Fe2Sb2SeS in P-1; MACE-MPA-0 (machine-learned potential); polycrystalline shear modulus in the Voigt-Reuss-Hill approximation: 77.18 GPa; Young's modulus (Voigt–Reuss–Hill average): 189.1 GPa; max. Γ phonon freq. (computed cell): 352.9 cm^-1; ΔE_mix vs. P21/c FeSbSe and P21/c FeSbS: 12.49 meV per atom; polycrystalline Poisson's ratio ν (Hill average): 0.225; longitudinal wave velocity of the polycrystalline aggregate: 5.409 km s⁻¹
SrMgZnGe2 in I-4m2; PET-MAD-S 1.6 (machine-learned potential); polycrystalline shear modulus in the Voigt-Reuss-Hill approximation: 36.09 GPa; Young's modulus (Voigt–Reuss–Hill average): 88.24 GPa; elastic constant C11: 107.3 GPa; elastic constant C12: 17.37 GPa; elastic constant C13: 30.77 GPa; elastic constant C33: 104.6 GPa
orthorhombic SrCa4Bi2O2 in Pmm2; SevenNet-0 (machine-learned potential); polycrystalline shear modulus in the Voigt-Reuss-Hill approximation: 20.67 GPa; Young's modulus (Voigt–Reuss–Hill average): 53.75 GPa; max. Γ phonon freq. (computed cell): 362.6 cm^-1; ΔE_mix vs. P4/mmm Sr5Bi2O2 and P4/mmm Ca5Bi2O2: 4.873 meV per atom; polycrystalline Poisson's ratio ν (Hill average): 0.300; longitudinal wave velocity of the polycrystalline aggregate: 3.814 km s⁻¹
Na2LiCoH6 in P-3m1; MACE-MPA-0 (machine-learned potential); polycrystalline shear modulus in the Voigt-Reuss-Hill approximation: 16.18 GPa; Young's modulus (Voigt–Reuss–Hill average): 41.47 GPa; elastic constant C11: 62.74 GPa; elastic constant C12: 19.87 GPa; elastic constant C13: 6.20 GPa; elastic constant C33: 96.54 GPa
ZrRuIrAl in F-43m; PET-OMat-S+D3(BJ) (machine-learned potential); polycrystalline shear modulus in the Voigt-Reuss-Hill approximation: 111.8 GPa; Young's modulus (Voigt–Reuss–Hill average): 286.3 GPa; elastic constant C11: 375.6 GPa; elastic constant C12: 137.8 GPa; elastic constant C44: 107.3 GPa; polycrystalline Poisson's ratio ν (Hill average): 0.280
Ti2PBi in P63/mmc; PET-MAD-S 1.6 (machine-learned potential); polycrystalline shear modulus in the Voigt-Reuss-Hill approximation: 69.93 GPa; Young's modulus (Voigt–Reuss–Hill average): 172.5 GPa; elastic constant C11: 183.2 GPa; elastic constant C12: 63.90 GPa; elastic constant C13: 73.08 GPa; elastic constant C33: 184.7 GPa
tetragonal BaIrRhP2 in I-4m2; MACE-MPA-0 (machine-learned potential); polycrystalline shear modulus in the Voigt-Reuss-Hill approximation: 41.74 GPa; Young's modulus (Voigt–Reuss–Hill average): 104.9 GPa; elastic constant C11: 170.0 GPa; elastic constant C12: 61.91 GPa; elastic constant C13: 38.80 GPa; elastic constant C33: 80.63 GPa
GaAlS3 in Pnma; PET-OMat-S (machine-learned potential); polycrystalline shear modulus in the Voigt-Reuss-Hill approximation: 23.10 GPa; Young's modulus (Voigt–Reuss–Hill average): 58.13 GPa; polycrystalline Poisson's ratio ν (Hill average): 0.258; longitudinal wave velocity of the polycrystalline aggregate: 4.878 km s⁻¹; shear sound speed (polycrystalline): 2.784 km s⁻¹; Θ_D (elastic): 331.3 K
orthorhombic MgZn3Se2Te2 in Cmm2; PBEsol; polycrystalline shear modulus in the Voigt-Reuss-Hill approximation: 21.45 GPa; Young's modulus (Voigt–Reuss–Hill average): 56.57 GPa; polycrystalline Poisson's ratio ν (Hill average): 0.318; longitudinal wave velocity of the polycrystalline aggregate: 4.002 km s⁻¹; shear sound speed (polycrystalline): 2.066 km s⁻¹; Θ_D (elastic): 232.0 K
Co4Ga in I4/m; MACE-MPA-0 (machine-learned potential); polycrystalline shear modulus in the Voigt-Reuss-Hill approximation: 69.89 GPa; Young's modulus (Voigt–Reuss–Hill average): 184.6 GPa; elastic constant C11: 247.1 GPa; elastic constant C12: 122.3 GPa; elastic constant C13: 141.2 GPa; elastic constant C33: 240.9 GPa
rock-salt InN in Fm-3m; r2SCAN; polycrystalline shear modulus in the Voigt-Reuss-Hill approximation: 109.4 GPa; Young's modulus (Voigt–Reuss–Hill average): 274.4 GPa; elastic constant C11: 293.6 GPa; elastic constant C12: 132.2 GPa; elastic constant C44: 134.1 GPa; polycrystalline Poisson's ratio ν (Hill average): 0.254
monoclinic Ta6Nb in C2/m; SevenNet-l3i5 (machine-learned potential); polycrystalline shear modulus in the Voigt-Reuss-Hill approximation: 19.07 GPa; Young's modulus (Voigt–Reuss–Hill average): 55.39 GPa; polycrystalline Poisson's ratio ν (Hill average): 0.452; longitudinal wave velocity of the polycrystalline aggregate: 3.790 km s⁻¹; shear sound speed (polycrystalline): 1.118 km s⁻¹; Θ_D (elastic): 143.9 K
monoclinic Ga6Al2AsSb7 in Cm; MACE-MPA-0 (machine-learned potential); polycrystalline shear modulus in the Voigt-Reuss-Hill approximation: 26.50 GPa; Young's modulus (Voigt–Reuss–Hill average): 67.78 GPa; polycrystalline Poisson's ratio ν (Hill average): 0.279; H_V (empirical estimate): 4.002 GPa
tetragonal Y5Bi4S in I4/m; PET-OMat-S (machine-learned potential); polycrystalline shear modulus in the Voigt-Reuss-Hill approximation: 31.21 GPa; Young's modulus (Voigt–Reuss–Hill average): 79.09 GPa; elastic constant C11: 122.0 GPa; elastic constant C12: 33.73 GPa; elastic constant C13: 16.57 GPa; elastic constant C33: 132.0 GPa
tetragonal TiPdAu in I4mm; PET-OMAD-S (machine-learned potential); polycrystalline shear modulus in the Voigt-Reuss-Hill approximation: 48.74 GPa; Young's modulus (Voigt–Reuss–Hill average): 133.5 GPa; elastic constant C11: 194.5 GPa; elastic constant C12: 179.7 GPa; elastic constant C13: 126.8 GPa; elastic constant C33: 286.9 GPa
trigonal CsHgBiF6 in P312; PET-MAD-S 1.6 (machine-learned potential); polycrystalline shear modulus in the Voigt-Reuss-Hill approximation: 4.96 GPa; Young's modulus (Voigt–Reuss–Hill average): 13.85 GPa; elastic constant C11: 39.84 GPa; elastic constant C12: 33.67 GPa; elastic constant C13: 15.37 GPa; elastic constant C33: 19.35 GPa